At the B3LYP-D4/C-PCM level, the second transition state of F⁻ attack on the SiO2 model cluster Si(OSiH3)F2-OSiH3 in aqueous solution (Si–O cleavage pathway) (4 further explicit waters, etchant at 1 mol/L, associative path; at this point: Si-O forms) shows a distance between the central Si and the leaving O of 1.703 Å, a magnitude of the imaginary frequency ν‡ of 68 cm^-1, a length of the forming Si–O bond of 2.911 Å and an angle between the incoming and leaving groups at the reaction center of 77 deg.
At the B3LYP-D4/C-PCM level, the second intermediate in the aqueous cleavage of the Si-O bond of SiF3-OSn(OH)3 (a cluster model of a silicate of Sn) by H3PO4 (3 further explicit waters, etchant at 1 mol/L, associative path; at this point: adduct) shows a distance between the central Si and the leaving O of 1.797 Å.
According to B3LYP-D4/C-PCM, TS3 (aqueous Si–O cleavage by HF2⁻, SiF3-OSiF3 cluster model of SiO2) (3 further explicit waters, etchant at 1 mol/L, associative path; at this point: Si-O breaks and H transfer) has a distance between the central Si and the leaving O of 3.039 Å and a magnitude of the imaginary frequency ν‡ of 53 cm^-1.
According to B3LYP-D4/C-PCM, Si(OH)3-OSi(OSiH3)3 + H2O (aq), TS3 of Si-O cleavage, SiO2 cluster model (3 further explicit waters, in pure water, associative path; at this point: H transfer) has a distance between the central Si and the leaving O of 1.891 Å and a magnitude of the imaginary frequency ν‡ of 503 cm^-1.
According to B3LYP-D4/C-PCM, the second transition state in the aqueous cleavage of the Si-O bond of Si(OH)3-OPO(OH)2 (a cluster model of phosphosilicate glass) by H2F3⁻ (3 further explicit waters, etchant at 1 mol/L, associative path; at this point: 2 H transfers) has a distance between the central Si and the leaving O of 1.709 Å and a magnitude of the imaginary frequency ν‡ of 671 cm^-1.
At the B3LYP-D4/C-PCM level, the first transition state in the aqueous cleavage of the Si-O bond of SiF3-OSi(OH)3 (a cluster model of SiO2) by HF2⁻ (no further explicit waters, etchant at 1 mol/L, associative path; at this point: Si-F forms and H transfer) shows a distance between the central Si and the leaving O of 1.587 Å, a magnitude of the imaginary frequency ν‡ of 87 cm^-1, a length of the forming Si–F bond of 2.434 Å and an angle between the incoming and leaving groups at the reaction center of 82 deg.
At the B3LYP-D4/C-PCM level, the second transition state in the aqueous cleavage of the Si-O bond of Si(OH)2-O in the ring Si(OH)2O(SiH2O)3 (a cluster model of SiO2) by water (helped by NH3) (3 further explicit waters, etchant at 1 mol/L, associative path; at this point: Si-O breaks) shows a distance between the central Si and the leaving O of 2.246 Å and a magnitude of the imaginary frequency ν‡ of 178 cm^-1.
According to B3LYP-D4/C-PCM, the second transition state in the aqueous cleavage of the Si-O bond of Si(OH)3-OB(OH)3⁻ (a cluster model of borosilicate glass) by HF with H3PO4 (3 further explicit waters, etchant at 1 mol/L, its parts already together, associative path; at this point: H transfer) has a distance between the central Si and the leaving O of 1.753 Å and a magnitude of the imaginary frequency ν‡ of 266 cm^-1.